{"compound": "trigonal Mg2GeO4", "space_group": "P-3m1", "method": "DFT-r2SCAN", "formation energy per atom [eV atom⁻¹]": -2.5}
{"compound": "tetragonal CaLi2SiO4", "space_group": "I-42m", "method": "r2SCAN+rVV10", "formation energy per atom [eV atom⁻¹]": -3.0}